Computed values

Crystal, Symmetry, Theory, Bulk modulus K [GPa]
ZrPd6Zn, P4/mmm, DFT (r2SCAN), 175
K2TlGdI6, P21/c, DFT (r2SCAN), 11
ErCuW2O8, P2/c, DFT (r2SCAN), 108
SrHgIn3, I4mm, r2SCAN+rVV10, 48